First-principles data

Formula & Symmetry & Case & Functional & Remark & Energy relative to the Immm order with 43% unlike pairs [meV/atom] \\
\hline
Pb$_5$Sn$_2$Se$_7$ & Immm & Immm order with 48% unlike pairs & HSE06 hybrid DFT & doubtful: it includes the strain energy of another functional's geometry & -0.054 \\